crystal & space group & functional & valence-band spin splitting [meV] & linear spin-splitting coefficient for holes [eV Å] & spin splitting of the conduction band [meV] \\
\hline
Bi$_{4}$Ba$_{8}$O$_{17}$ & P1, no. 1 & r²SCAN + SOC & 4 & 0.14 & 5 \\